Computed values

r2SCAN+rVV10 with HSE06 band edges gives the I4/mmm Ca4P2O(001)/P63mc AlN(10-10) heterojunction a valence band lineup (Ca4P2O measured from AlN) of 1.69 eV and a conduction band lineup (Ca4P2O measured from AlN) of -1.91 eV.
r2SCAN+rVV10 with HSE06 band edges predicts that the P63/mmc Al5C3N(0001)/Pm-3m SrTiO3(100) heterojunction has a valence band lineup (Al5C3N measured from SrTiO3) of 2.45 eV and a conduction band lineup (Al5C3N measured from SrTiO3) of 1.42 eV.